First-principles data

Formula, Case, Theory, Remark, Result
"hydroxylated (101) surface of α-cristobalite SiO2, 4.9 OH nm⁻², all single silanols", "reaction O-H* + WF6 → O-WF5* + HF (first ligand exchange), 1.63 nm² surface cell", HSE06-D3(BJ)//r²SCAN+rVV10, not checked against measurements, "adsorption energy before reaction (negative if bound) -0.40 eV; reaction energy from separated reactants to separated products -0.31 eV; reaction energy at the most stable site found, from separated reactants to separated products -0.37 eV; ΔE_rxn from the separated reactants to the adsorbed products, prior to desorption -0.36 eV; E_des (product) 0.05 eV"
"H-covered Si(001)-(2×1) with rebonded SB step edges, apart from the reacting sites", "reaction SiH4(g) → SiH3* + H* (dissociative adsorption) at two neighbouring rebonded atoms at a step's foot (bare Si and bare Si), 4.73 nm² surface cell", HSE06-D3(BJ)//r²SCAN+rVV10, not checked against measurements, adsorption energy before reaction (negative if bound) -0.31 eV; energy of the product relative to the separated reactants -2.62 eV